{"formula": "Si3C", "sg": "P3m1, trigonal", "case": "pressure: 15 GPa", "xc": "HISS", "N(E) within ~0.2 eV of EF [states/eV per atom]": 0.214, "average electron speed at the Fermi level [10⁵ m/s]": 7.124}
{"formula": "MgCN2", "sg": "R-3m", "xc": "LDA", "remark": "doubtful: it includes the strain energy of another functional's geometry", "ΔE (vs. P63/mmc phase) [meV atom⁻¹]": -0.81}
{"formula": "TiAs", "sg": "P63/mmc, hexagonal", "case": "+4.5% [11-20] uniaxial strain, lateral dimensions fixed", "xc": "r²SCAN", "electron-phonon coupling parameter": 0.223, "electronic mean free path at T = 300 K [nm]": 5.343}
{"formula": "Na3TaSSe3", "sg": "R3m", "xc": "PBEsol", "cell volume per atom [Å³ per atom]": 43.7}